DFT results

* a Si dangling bond (backed by two O and one Si) with added H near the interface of SiO2 on Si(001) (model 2), 0.9 Å into the amorphous SiO2 from interface 1: r2SCAN meta-GGA (remark: one site in one model; shallow levels aren't counted; a lower structure may be missing) charge state of lowest formation energy over the whole Si band gap 0.00 e
* Si dangling bond (backed by two N and one O) with B in place of the Si near the interface of Si4O5N2 on Si(001), 1.9 Å deep in a-Si₄O₅N₂, measured from interface 1: HISS (remark: one site in one model; shallow levels aren't counted) charge state of lowest formation energy over the whole Si band gap 0.00 e
* Si dangling bond with two Si back bonds and one O back bond near the Si(001)/HfO₂ interface after H addition, depth 0.5 Å in the Si, upper (001) face against HfO₂, interface 1: HSE06 hybrid DFT (remark: one site in one model; shallow levels aren't counted; a lower structure may be missing) charge state of lowest formation energy over the whole Si band gap 0.00 e
* Si dangling bond (backed by two Si and one O) with added Cl near the interface of La-doped HfO2/SiO2 on Si(001), at a depth of 0.4 Å in Si, measured from interface 4 between its lower (001) face and SiO₂: r2SCAN meta-GGA (remark: one site in one model; shallow levels aren't counted; a lower structure may be missing) charge state of lowest formation energy over the whole Si band gap 0.00 e
* O vacancy near the interface of a Hf₀.₅Zr₀.₅O₂ and SiO₂ bilayer on Si(001), Hf₀.₅Zr₀.₅O₂ outermost, 2.3 Å into the amorphous SiO2 from interface 3, the second interface of SiO2 with Hf0.5Zr0.5O2, at a site bonded to 2 Si: TASK (remark: one site in one model; shallow levels aren't counted) charge state of lowest formation energy over the whole Si band gap 0.00 e
* an N vacancy near the interface of Si2N2O on Si(001), 0.7 Å into the amorphous Si2N2O from interface 2, at a site bonded to 3 Si: HISS (remark: one site in one model; shallow levels aren't counted; the defect moves or rebonds away from this site) charge state of lowest formation energy over the whole Si band gap 1 e
* Si monovacancy near the interface between Si₃N₄ and Si(001), 2.5 Å into the Si from interface 2, Si coordination 4: HSE06 hybrid DFT (remark: one site in one model; shallow levels aren't counted; includes a wider rearrangement of the stack) charge state of lowest formation energy over the whole Si band gap 0.00 e